| Compound | System | Functional | Remark | Result |
|---|---|---|---|---|
| amorphous SiO2 with 4.1 OH per 100 Å² of surface | reaction [C4H12NSi]* + Ru(PhEt)(Et-chd) → [C4H12NSi]Ru(PhEt)* + Et-chd (Ru(PhEt)(Et-chd) = (1-ethyl-1,4-cyclohexadiene)(ethylbenzene)ruthenium) at a full inhibitor layer of bis(dimethylamino)dimethylsilane (bound by SiMe2(NMe2)2 + H* → SiC4H12N* + C2H7N; 2.1 per nm²), surface cell area 1.45 nm² | optB88-vdW//r2SCAN+rVV10 | not checked against measurements; a spectator ligand has slipped on or left its metal; from a constrained structure, not a true saddle; one patch of a glass that a learned potential made; the slab has a lower form; the true top may be higher | saddle-point energy relative to the isolated reactants 2.27 eV; ΔE‡ (from the adsorbed state) 3.48 eV |
| β-Si3N4(0001) with 6.0 OH and 6.0 NH per nm² | reaction O-H* + butanal → O-(butanal·H)*, 1.50 nm² cell | ωB97M-V//r2SCAN+rVV10 with a CCSD(T) cluster correction | r2SCAN+rVV10 missed its lab check on barriers; an unconfirmed saddle; the slab has a lower form | saddle-point energy relative to the isolated reactants 0.12 eV |
| bare W(110) | reaction [CH2O]* + Hf(NEtMe)4 → NEtMe* + [CH2O]Hf(NEtMe)3* (Hf(NEtMe)4 = tetrakis(ethylmethylamido)hafnium) at a full inhibitor layer of trimethoxy(propyl)silane (bound by Si(nPr)(OMe)3 → SiC5H13O2* + CH2O* + ½ H2; 2.0 per nm²), 1.48 nm² cell | rev-vdW-DF2//r2SCAN+rVV10 | not checked against measurements; other bonds change too | saddle-point energy relative to the isolated reactants 1.66 eV; ΔE‡ (from the adsorbed state) 2.52 eV; reaction energy from the separated reactants to the adsorbed products 0.48 eV |
| amorphous HfO2 with 6.7 OH per nm² | reaction O-H* + Hf(NMe2)4 → O-Hf(NMe2)3* + HNMe2 (Hf(NMe2)4 = tetrakis(dimethylamido)hafnium) at a full inhibitor layer of butylphosphonic acid (bound by BuPO3H2 + OH* → PC4H10O3* + H2O; 3.3 per nm²), less one molecule per cell,, 1.19 nm² cell | rev-vdW-DF2//r2SCAN+rVV10 | not checked against measurements; one patch of a glass that a learned potential made | saddle-point energy relative to the isolated reactants -0.66 eV; ΔE‡ (from the adsorbed state) 0.20 eV; change in transition-state energy due to the inhibitor (inhibited − uninhibited, most favorable site on each) 1.01 eV |
| bare (0001) face of ruthenium | reaction SiH3(nBu) → C4H11Si* + H* (by C-H scission; SiH3(nBu) = butylsilane), surface cell area 1.01 nm² | RPBE//r2SCAN+rVV10 | r2SCAN+rVV10 missed its lab check on barriers; other bonds change too | saddle-point energy relative to the isolated reactants -0.50 eV; max ΔE‡ from a minimum on the path 0.54 eV |
| amorphous Al2O3 with 7.2 OH per 100 Å² of surface | reaction O-H* + InCp → O-In* + CpH (InCp = (cyclopentadienyl)indium), surface cell area 1.11 nm² | optB88-vdW//r2SCAN+rVV10 | r2SCAN+rVV10 missed its lab check on barriers; one patch of a glass that a learned potential made; the slab has a lower form | saddle-point energy relative to the isolated reactants -0.28 eV |